hydroxylated monoclinic HfO2(001), with 7.6 bridging OH per nm², then modified (OH replaced by F: 0.9 per nm²), recoil ejection of Hf from the surface, Hf given momentum along the outward surface normal, 5 Hf-O and 1 Hf-F bonds to the rest of the surface, Δz = 1.75 Å below the highest atom, 1.06 nm² cell, 0 K by RPBE on r2SCAN geometries (remark: not checked against measurements) -> vertical dissociation energy for removing a neutral hafnium atom at fixed geometry 22.47 eV